Formula  Space group  System  Method  Lowest zone-center optical phonon frequency (negative if imaginary) [cm^-1]
chloromagnesite (magnesium chloride)  -  pressure: 1 GPa  BLYP+D3(BJ)  171.4
RuAl  P-6m2  on the lattice of RuIr  PBEsol  174.8
InN<sub>5</sub>Sc<sub>4</sub>  #166  -  PET-MAD-S 1.6 (machine-learned potential)  106.6
La<sub>3</sub>N<sub>3</sub>O<sub>4</sub>Ta<sub>2</sub>  #119  -  PET-OMAD-S (machine-learned potential)  -40.98